Calculated properties

r²SCAN gives rhombohedral V2AlB5 (R-3m) a theoretical E_gap of 0.00 eV.